First-principles data

Compound & Symmetry & Case & Method & Remark & Result \\
\hline
wurtzite AlN & P63mc & Hf on Al's site next to interstitial N, charge +1, spin 1/2, about C1 symmetry, nucleus: N with 1 N at 1.34 Å, 1 Al at 1.80 Å and 1 Hf at 2.05 Å, part of the defect and with the most spin & r2SCAN on HSE06 geometries & in a test radical the isotropic part was over 25% off the all-electron value & ¹⁴N Fermi contact hyperfine constant 38.4 MHz; ¹⁴N dipolar HFCC A$_{dip}$ (A∥ = A$_{iso}$ + 2A_dip) 29.4 MHz \\
GaN (gallium(III) nitride) & - & Cd$_{\mathrm{Ga}}$-F$_{\mathrm{N}}$ complex, charge 0, spin 1/2, about C1 symmetry, nucleus: N with 4 Ga at 1.93 to 1.95 Å, 1.94 Å from the atom with the most spin, the lower in isotropic coupling's size of 2 such & HSE06 & this charge is never the stable one & ¹⁴N Fermi contact hyperfine constant 30.5 MHz; ¹⁴N dipolar HFCC A$_{dip}$ (A∥ = A$_{iso}$ + 2A_dip) 3.03 MHz; e²Qq/h (¹⁴N) -0.22 MHz; EFG asymmetry parameter η 0.42; spin-up minus spin-down electron count in the atom's Voronoi cell 0.069 electrons; atomic s spin population ρ$_{s}$ (PAW sphere) 0.010 electrons \\
beta-silicon nitride & P6$_{3}$/m, hexagonal & Ge$_{\mathrm{Si}}$-Ge$_{\mathrm{Si}}$ complex, charge -1, spin 1/2, about C1 symmetry, nucleus: N with 2 Si at 1.65 to 1.68 Å and 1 Ge at 1.91 Å, 1.91 Å from the atom with the most spin & r2SCAN on HSE06 geometries & this charge is never the stable one; in a test radical the isotropic part was over 25% off the all-electron value & ¹⁴N Fermi contact hyperfine constant 90.1 MHz; ¹⁴N dipolar HFCC A$_{dip}$ (A∥ = A$_{iso}$ + 2A_dip) 7.24 MHz \\
cubic boron nitride & - & point defect Si$_{\mathrm{B}}$, charge 0, spin 1/2, about C3v symmetry, nucleus: N with 4 B at 1.57 Å, 2.99 Å from the atom with the most spin, mean of 3 alike & HSE06 & this charge is never the stable one; the cell is far too small for this state & ¹⁴N Fermi contact hyperfine constant 18.0 MHz; ¹⁴N dipolar HFCC A$_{dip}$ (A∥ = A$_{iso}$ + 2A_dip) 0.03 MHz; e²Qq/h (¹⁴N) 0.23 MHz; EFG asymmetry parameter η 0.19; spin-up minus spin-down electron count in the atom's Voronoi cell 0.005 electrons; atomic s spin population ρ$_{s}$ (PAW sphere) 0.005 electrons \\